When α-Ti in P63/mmc (at 600 K) is calculated with r2SCAN, the median free path (heat carriers) is 5.6 nm, the median speed (heat carriers) is 3.2 km/s and the median lifetime (heat carriers) is 1.6 ps. We ran r²SCAN+rVV10 on Se2Sr in #140 (absolute temperature 600 K) and found that its lattice thermal conductivity (a) is 1.7 W/(m K), its lattice thermal conductivity (b) is 1.7 W/(m K) and its lattice thermal conductivity (c) is 1.4 W/(m K). When B2Be2CaFNaO6 in #9 is calculated with r2SCAN, the strongest infrared line is 1239 cm-1, the strongest infrared line's intensity is 1237 km/mol, the total infrared intensity is 9492 km/mol and the highest polar longitudinal frequency is 1421 cm-1. When orthorhombic copper monotelluride is calculated with PBEsol with spin–orbit coupling, the phonon energy below which half of the resistivity at 77 K lies is 5.5 meV.